Simulation summary

| compound | space group | case | method | result |
|---|---|---|---|---|
| CNH6F | R3m | - | r²SCAN+D3(BJ)+SOC | theoretical band gap 6.74 eV |
| orthorhombic C4 Si3 Ti1 | No. 25 | - | r²SCAN+D3(BJ)-ATM | formation energy -0.27 eV per atom |
| orthorhombic B2 Cr1 V3 | No. 42 | - | r2SCAN meta-GGA | density of states within about 0.4 eV of the Fermi level 0.617 states/eV per atom; highest zone-centre vibration of the computed cell 659.2 cm⁻¹ |
| tetragonal Al1 Li1 O4 Zn2 | No. 121 | - | DFT (PBEsol) | formation energy -2.10 eV per atom |
| monoclinic Al2 K1 Rb1 Te4 | No. 10 | - | G0W0+BSE | refractive index at 589 nm with excitons 2.343 |
| monoclinic Br3 H3 Hf3 S2 Te1 | No. 8 | - | rVV10 | hole mass (harmonic mean over directions) 0.804 m_e; shear modulus (Hill average) 21.98 GPa; Young's modulus (Hill average) 55.68 GPa; highest zone-centre vibration of the computed cell 1208 cm⁻¹; energy of mixing from HfSHBr and HfTeHBr in the R3m structure 2.577 meV/atom; Poisson's ratio (Hill average) 0.267 |
| trigonal S4 Te1 Zn5 | No. 156 | - | HSE12s | theoretical smallest direct gap 1.152 eV |
| cubic Cu3 Pt1 | No. 221 | biaxially strained by +1.2% in the (001) plane | r2SCAN meta-GGA | volume 12.6 Å³ per atom |